Calculated properties

## cubic strontium boride (SrB<sub>6</sub>) [Pm-3m], (110) surface plane, film thickness 5.9 Å
PBEsol+D3(BJ) results
remark: doubtful: it includes the strain energy of another functional's geometry
surface energy σ: 3.3 J/m2

## tetragonal barium gold gallium germanide (Ba<sub>2</sub>Au<sub>3</sub>Ga<sub>4</sub>Ge) [P-4m2], neutral Au vacancy (VAu) (4-fold site), supercell of 30 atoms
HSE06 results
D(E) averaged from about 0.4 eV below to about 0.4 eV above E<sub>F</sub>: 0.394 states/eV per atom

## monoclinic ruthenium bismuth oxide (RuBiO<sub>4</sub>) [P2<sub>1</sub>/c]
PBEsol results
lowest q = 0 optical phonon frequency ν<sub>opt</sub> (minus sign if imaginary): 52.87 cm^-1

## rhombohedral lead zirconium titanium oxide (Pb<sub>2</sub>ZrTiO<sub>6</sub>) [R3m], substitutional Au impurity at the Pb site (AuPb) (site 2 of 2), 1 out of 8
PBEsol results
total spin moment per cell: 1 μB
largest atomic spin magnetic moment: 0.321 μB